{"formula": "reaction vtms* → Si(CH3)3* + CH2CH* on Al-terminated θ-CuAl2(001)", "case": "vtms: vinyltrimethylsilane, SiC5H12", "xc": "harmonic transition-state theory on RPBE//rev-vdW-DF2", "log10 of the forward rate coefficient in s⁻¹ at 200 °C": -1.7, "log10 of the forward rate coefficient in s⁻¹ at 300 °C": 0.7, "log10 of the forward rate coefficient in s⁻¹ at 400 °C": 2.4, "log10(k_rev/s⁻¹) at 300 °C, per site at unit coverages": -0.5, "log10 of the reaction probability per incident gas molecule at 300 °C": -13.1}
{"formula": "surface reaction cyclo[C(CHCH)CCHCHCH](ads) → cyclo[C(CHC)CCHCHCH](ads) + H(ads) on Rh(211)", "xc": "harmonic transition-state theory on optB88-vdW//rev-vdW-DF2", "remark": "the same calculation in rev-vdW-DF2 missed its lab check on barriers", "log10 of the forward rate coefficient in s⁻¹ at 200 °C": 7.1, "log10 of the forward rate coefficient in s⁻¹ at 300 °C": 8.2, "log10 of the forward rate coefficient in s⁻¹ at 400 °C": 8.9, "log10(k_rev/s⁻¹) at 300 °C, per site at unit coverages": 7.0}